formula; space group; case; theory; remark; result; experimental value
Co4NiCu2; R3m; (11-20) surface, 6.1 Å film; WC; -; "DOS within ~0.2 eV of EF 1.096 states/eV per atom; electron spin polarization in an energy window around EF -69.98 %; maximum site-projected spin moment 1.921 Bohr magnetons"; -
monoclinic Co4 Ge4 Nb1 W3; #6; -; SevenNet-0 (machine-learned potential); -; ΔHf -0.2 eV per atom; -
trigonal Ce1 O6 Ti2; #162; -; MACE-MPA-0 (machine-learned potential); -; "G_VRH 58.47 GPa; isotropic Young's modulus in the Voigt–Reuss–Hill (VRH) scheme 155.8 GPa; elastic tensor component C11 278.7 GPa; elastic tensor component C12 130.9 GPa; elastic tensor component C13 105.3 GPa; elastic tensor component C33 190.9 GPa"; -
tetragonal Al4 Ni3 Ru2 Ti1; #99; (110) surface plane, slab thickness = 8.4 Å; HSE12s; -; work function Φ 4.6 eV; -
Au2AgZn; R-3m; (11-20) surface, 13.1 Å film; r²SCAN+SOC; doubtful: it includes the strain energy of another functional's geometry; surface formation energy 1.1 J/m²; -
orthorhombic magnesium silicon nitride; #33; Re_Mg defect, with 25% rhenium; r²SCAN0; doubtful; calculated max. energy gap near EF 2.323 eV; undoped MgSiN2 (Pna21): band gap 5.6 eV (X-ray emission and absorption)
orthorhombic Fr2 Pd3 Te4; #69; (110) surface plane, slab thickness = 11.9 Å; PET-MAD-S 1.6 (machine-learned potential); -; surface formation energy 0.5 J/m²; -
orthorhombic Cl1 H1 Mn1 O1; #36; Mn_Cl⁰ defect, supercell of 32 atoms; r²SCAN+rVV10; -; "total spin moment per cell 4 Bohr magnetons; maximum site-projected spin moment 4.375 Bohr magnetons"; -
rhombohedral Al3 Ga3 N7 Sc1; #160; Si_Ga defect (site 1 of 3), with 16.7% silicon; r²SCAN; -; "cell length a 2.936 Å; c 50.98 Å; mean dopant-site bond length (CN = 6) 1.983 Å; change in average atomic volume -1.317 %"; -
monoclinic N3 O2 Zr8; #12; (110) surface plane, slab thickness = 16.5 Å; WC; -; work function Φ 2.4 eV; -
monoclinic Al5 As7 Ga3 Sb1; #8; Hg_Ga defect (site 2 of 3), sublattice concentration 1/6; r²SCAN; -; "calculated max. energy gap near EF 1.015 eV; calculated energy of the lowest unoccupied state relative to the highest occupied state 0.000 eV"; -
orthorhombic Ca1 Sb2 Zn2; #38; (010) surface plane, slab thickness = 12.9 Å; PBEsol; -; DOS within ~0.2 eV of EF 0.090 states/eV per atom; -
orthorhombic ordered Hf2.5Ti2.5Ge3; #38; -; rev-vdW-DF2; -; DOS within ~0.4 eV of EF 0.597 states/eV per atom; -
monoclinic Au5 In2; #15; (001) surface plane, slab thickness = 15.0 Å; r²SCAN; -; work function Φ 4.4 eV; -
Ag4 Se5 Sn1; -; (001) thin film, approximately 8 Å thick, with Pb on the outermost Sn sites; HSE06; -; DOS within ~0.2 eV of EF 0.589 states/eV per atom; -
PdZrAs2; P4/nmm; (100) surface, 7.7 Å film; optB88-vdW; -; DOS within ~0.2 eV of EF 0.637 states/eV per atom; -